Calculated properties

* stishovite (SiO2) [P42/mnm], (110) surface, 8.9 Å film: PBE+D3(BJ) specific surface energy 1.75 J/m^2; vs experiment: SiO2 (phase not stated): mean surface energy = 0.287 J/m²
* wurtzite CdSe(10-10) surface, 14.8 Å film: MACE-MPA-0 (machine-learned potential) specific surface energy 0.24 J/m^2
* Y₃LaO₆(010) surface [Cm], 3.7 Å film: PBEsol specific surface energy 1.12 J/m^2
* orthorhombic ZnSiN₂(100) surface [Pna2₁], 13.2 Å film: PET-OMat-S (machine-learned potential) specific surface energy 1.85 J/m^2
* Pt2Mo-type Ni₂V(001) surface, 11.1 Å film: LDA specific surface energy 3.27 J/m^2
* InSc₄N₅(110) surface [I4/mmm], 4.5 Å film: PET-OMat-S (machine-learned potential) specific surface energy 0.99 J/m^2
* PdSb2 [Pa-3], (001) surface, 12.9 Å film: vdW-DF-C09 (remark: doubtful: it includes the strain energy of another functional's geometry) specific surface energy 0.96 J/m^2
* YLaO₃(11-20) surface [P-3m1], 5.7 Å film: MACE-MPA-0 (machine-learned potential) specific surface energy 1.17 J/m^2
* Fe3Ge2 [P-6m2], (11-20) surface, 7.9 Å film: r2SCAN (remark: doubtful: it includes the strain energy of another functional's geometry) specific surface energy 1.55 J/m^2
* alpha-GaN(10-10) surface, 5.6 Å film: PW91 (remark: doubtful: it includes the strain energy of another functional's geometry) specific surface energy 1.42 J/m^2
* GaAl₂In₃P₃As₃(010) surface [Cm], 18.4 Å film: PBEsol specific surface energy 0.75 J/m^2
* Cs₂Te(010) surface [Pnma], 8.6 Å film: PET-OMAD-S (machine-learned potential) specific surface energy 0.19 J/m^2
* NiMg [Pm-3m], (110) surface, 12.8 Å film: r2SCAN+rVV10 (remark: doubtful: it includes the strain energy of another functional's geometry) specific surface energy 1.53 J/m^2
* ZrO₂(100) surface [Pca2₁], 5.3 Å film: PBE (remark: doubtful: it includes the strain energy of another functional's geometry) specific surface energy 1.02 J/m^2; vs experiment: ZrO2 (monoclinic, P21/c): mean surface energy = 2.9 J/m² (surface enthalpy, hydrated surface, averaged over facets, calorimetry on nanoparticles)
* InGaAs2 [Cm], (010) surface, 8.3 Å film: PBEsol specific surface energy 0.58 J/m^2
* PdCoSi₂(001) surface [P2₁], 4.6 Å film: PET-MAD-S 1.6 (machine-learned potential) specific surface energy 1.14 J/m^2